Simulation summary

compound  space group  system  measured  functional  remark  result
lutetium nickel borocarbide (LuNi2B2C)  I4/mmm  neutral missing C atom, 30-atom cell, chemical potentials of the pure elements  -  r²SCAN  doubtful: it includes the strain energy of another functional's geometry  ΔEf 0.81 eV
ZrO2  P42/nmc  (100) surface, 9.0 Å film  bulk ZrO2 (tetragonal, P42/nmc): band gap 5.8 eV  HSE06@PBE  -  theoretical band gap 4.89 eV
BeGeAs2  R3m  Si-on-Ge substitution, 1/7 substitution  -  GGA-PBE  -  energy of substitution -0.10 eV
molybdenum disulphide (MoS2)  -  neutral S antisite on the Mo site in a sheet, +1.5% in-plane biaxial strain, 36-atom supercell, S-rich conditions  -  LDA  -  ΔEf 2.63 eV
SiGeCO2  C2221  -  -  LDA  doubtful: it includes the strain energy of another functional's geometry  enthalpy of mixing ΔH_mix from the I-4m2 end members Ge2CO2 and Si2CO2 -10.23 meV/atom
MgCdZn2O4  Cm  (010) slab, 5.1 Å thick layer  -  GGA-PBE  -  E_vac − E_VBM 5.77 eV
GeSi5N8  Pm  In-on-Si substitution (site 1 of 5), 1/10 substitution  -  GGA-PBE  doubtful: the moment doesn't fit the electron count, so bands are partly filled on this k-mesh  total spin moment per cell 0.567 μ_B; largest atomic spin magnetic moment 0.205 μ_B
Lu2TaNbO8  I-4m2  -  -  GGA-PBEsol  -  effective mass of electrons 0.76 m₀
A15 Mo3Ir  -  -  -  rSCAN  -  density of states N(E) averaged over approximately EF ± 0.4 eV 1.049 states/eV per atom
MnP-type platinum silicide  -  Al-on-Si substitution, 6.25% Al doping  -  GGA-PBEsol  -  lattice parameter a 5.567 angstrom; cell length b 3.613 angstrom; lattice constant c 5.931 angstrom; average nearest-neighbor distance at the 8-coordinate dopant site 2.634 angstrom; volume change per atom 0.111 %
TiC  P63/mmc  P substituting for C, 1 in 16  -  PET-OMat-S (machine-learned potential)  -  energy of substitution 0.46 eV
Sb4Se3Te3  C2/m  (010) surface, 4.1 Å film  -  GGA-PBEsol  -  E_vac − E_VBM 4.87 eV
Mn2Co4TlGa  R-3m  Fe substituting for Mn, 1 in 8  -  GGA-PBE  -  energy of substitution -0.03 eV
Si6SnC5  P31m  -  -  GGA-PBEsol  -  volume 12.5 A^3/atom
Ga5N2PSbAs  Cm  -  -  HSE06  -  theoretical band gap 0.00 eV
Mg4ZnO5  C2/m  (100) slab, 4.3 Å thick layer  -  MACE-MPA-0+D3(BJ) (machine-learned potential)  -  surface energy γ 3.30 J m-2
Ge4TeSe3  -  2D form  -  PBE0@PBE  -  electron affinity 2.80 eV
ceria (CeO2)  Fm-3m  (111) surface, 6.3 Å film  CeO2 (Fm-3m): mean surface energy 0.86 J/m² (surface enthalpy, hydrated surface, averaged over facets, calorimetry on nanoparticles)  SevenNet-0 (machine-learned potential)  -  surface energy γ 0.65 J m-2
molybdenum diphosphide (MoP2)  Cmc21  (010) slab, 11.2 Å thick layer  -  GGA-PBE  -  surface energy γ 1.29 J m-2
Ga4AlAs5  Cm  neutral As interstitial, 30-atom cell, from the pure elements  -  r²SCAN  doubtful: it includes the strain energy of another functional's geometry  ΔEf 4.11 eV
Y2AlGaO6  R-3  -  -  WC  -  hole eff. mass (directional harmonic avg.) 1.096 m₀
niobium arsenide (NbAs)  I41md  (110) slab, 6.1 Å thick layer  -  LDA  doubtful: it includes the strain energy of another functional's geometry  surface energy γ 2.24 J m-2
ReSi  P213  -  -  r²SCAN  -  density of states N(E) averaged over approximately EF ± 0.4 eV 0.585 states/eV per atom
Fe3Sn  Fm-3m  (110) slab, 6.3 Å thick layer  -  LDA  -  density of states N(E) averaged over approximately EF ± 0.2 eV 1.042 states/eV per atom; spin polarisation near the Fermi level -45.07 %; largest atomic spin magnetic moment 2.520 μ_B